{"compound": "Zn_5 adsorbed on pristine rutile TiO₂(110)", "system": "without surface reaction", "method": "PBEsol", "remark": "the same calculation in r2SCAN+rVV10 missed its lab check; depends on the slab's thickness; the flat form isn't level", "energy of the non-flat (heaped or upright) geometry referenced to the flat-lying geometry [eV]": -0.06}